Computed values

Cs₂Mo₃O₁₀ [C2/c, no. 15] / HSE06 / magnetic moment per atom: 0.00 μ_B/atom
Ba₂NiSbO₆ [Fm3̄m, no. 225] / r2SCAN+U / formation energy per atom: -2.16 eV/atom
RbSc₂SbSe₅ [P2₁/m, no. 11] / r2SCAN+rVV10 / formation energy per atom: -1.47 eV/atom
Mn₂Fe₂NiIr₃ [P4mm, no. 99] / r²SCAN / volumetric mass density: 13.36 g cm⁻³ / E_hull (compound itself excluded from the hull): 66 meV atom⁻¹ / cohesion energy: 5.48 eV/atom / density of states at the Fermi level: 0.36 per eV per atom
RbMn₂CuAs₂ [P4/nmm, no. 129] / r2SCAN+rVV10 / max. atomic moment: 3.98 μ_B / magnetisation μ0M: 0.00 T / energetic preference for ferromagnetism over the lowest-lying alternative ordering: -379.6 meV per magnetic atom
GeO₂ [P3̄1m, no. 162] / rev-vdW-DF2 / magnetic moment per atom: 0.00 μ_B/atom
SiF₃ [C2/m, no. 12] / r2SCAN+D4 / magnetic moment per atom: 0.00 μ_B/atom
Rb2MgCl2F2 [I4/mmm] / r2SCAN+rVV10 / magnetic moment per atom: 0.00 μ_B/atom